Calculated properties

We ran DFT-PBEsol on iron tetraboride(010) surface (space group Pnnm, no. 58) (13.2 Å film) and found that its DOS within ~0.2 eV of E_F is 0.219 states/eV per atom and its near-E_F spin polarization is -5.40 %.
We ran DFT-PBEsol on MnP-type palladium monosilicide(001) surface (space group Pnma, no. 62) (18.3 Å film) and found that its DOS within ~0.2 eV of E_F is 0.337 states/eV per atom.
We ran DFT (r2SCAN) on CoFe (space group P2/c, no. 13) and found that its DOS within ~0.2 eV of E_F is 0.577 states/eV per atom, its near-E_F spin polarization is -54.56 % and its largest single-site spin moment (m_max) is 2.788 Bohr magnetons. Experimentally, CoFe (CuZn type, Pm-3m) has an ordered moment of 3 μB (for Fe, ordered state).
When Janus PtSSe is calculated with DFT-PBE (remark: doubtful), the DOS within ~0.2 eV of E_F is 0.151 states/eV per atom.